{"compound": "SiGe", "space_group": "Pmma", "system": "+1.2% biaxial strain in the (100) plane", "method": "WC", "average volume per atom [Å³/atom]": 22}
{"compound": "yttrium monophosphide", "space_group": "Fm-3m", "method": "DFT-r2SCAN", "density of states N(E) averaged over approximately EF ± 0.2 eV [states/eV per atom]": 0.081}